First-principles data

| formula | symmetry | case | functional | result |
|---|---|---|---|---|
| Ga<sub>4</sub>AlAsSb<sub>4</sub> | #44 | - | r²SCAN | lattice constant a 4.282 Å; cell parameter along the b axis 4.284 Å; c-axis lattice parameter 30.24 Å; crystal density 5.196 g cm⁻³; average distance from each atom to its closest neighbor 2.609 Å |
| SrMnAs2 | I4/mmm | at 1.5 GPa | PET-OMat-S (machine-learned potential) | atomic volume 21.0 Å3/atom |
| As2SeTe2 | R-3m | - | r²SCAN | harmonic mean of the directional hole effective masses 0.257 mₑ |
| Ta<sub>4</sub>Pt<sub>5</sub>Pd | #123 | [100] axis strained uniaxially by +4.5% | GGA-PBEsol | computed energy gap 0.00 eV |